Computed values

With PBEsol on r2SCAN+rVV10 geometries, we obtain for a shorted metal-ferroelectric-metal structure of Pca2_1 Hf$_{0.5}$Zr$_{0.5}$O$_{2}$(111) with Ru(0001) as top and bottom electrodes (6 cation planes thick, ordered alloy, hcp Ru strained to fit the film, abrupt single-domain model, polarization counted from cubic fluorite, with Y in place of all the outermost cations and 1/2 O removed for each outermost cation at its top interface, polarized away from the top interface) (remark: not checked against measurements) an out-of-plane E-field in the film (negative if depolarizing) of -3.5 MV/cm.